crystal  symmetry  system  method  result
Ba4Ag3In  Pmm2  -  r2SCAN  phonon-limited resistivity at 300 K along the most conductive direction (r2SCAN, with any spin-orbit correction) 46.88 μΩ·cm
hexagonal Sc₁₀Ga₃Sb₃  P6̄2m, hexagonal  -  PBEsol  bulk modulus 81 GPa
TlPr3O6  Cmc21  -  r2SCAN  mass per unit volume 7.41 g/cc; energy relative to competing phases -24 meV/atom
tetragonal Ti₄MnRu₃  P4/mmm, tetragonal  -  r2SCAN  mass per unit volume 7.94 g/cc; energy relative to competing phases 5 meV/atom; cohesive energy per atom 5.77 eV per atom; Fermi-level density of states 0.33 per eV per atom
Pd13Te3  Fd-3m  -  r2SCAN  shear modulus μ 25 GPa; Young's modulus (Y) 71 GPa
tetragonal NdCu₂Si₂  I4/mmm, tetragonal  -  r2SCAN  mean imaginary relative permittivity ε″ due to interband transitions in the 800–2500 nm range 15.2; ⟨σ_abs⟩/V over the 700–1350 nm band for a small sphere in H₂O 6.7 μm² per μm³; ⟨σ_abs⟩/V over the 400–700 nm band for a small sphere in H₂O 15.0 μm² per μm³
monoclinic ScTiN₂  C2/m, monoclinic  -  r2SCAN  net spin moment 0.0 μ_B/atom
chalcopyrite CuAlS2  I-42d  temperature: 300  HSE06  HSE06 lattice thermal conductivity κ_lat in the c direction at 300 K from the phonon Boltzmann equation 6.14 W/m·K
monoclinic Ba₂Bi₂O₅  P2₁/c, monoclinic  -  r²SCAN+rVV10  theoretical direct band gap 2.33 eV
hexagonal Ta₂Fe₃Ga  P6₃/mmc, hexagonal  -  r2SCAN  shear modulus μ 106 GPa; Young's modulus (Y) 267 GPa
dolomite-type barium titanium borate  R3̄, rhombohedral  -  r2SCAN  LTC in the direction of easiest heat flow at 300 K from the phonon Boltzmann equation at the r2SCAN level 3.39 W/m·K
rhombohedral lead molybdenum sulfide (PbMo₆S₈)  R3̄, rhombohedral  (011̄2)-oriented surface  r2SCAN  specific surface energy 0.5 J/m^2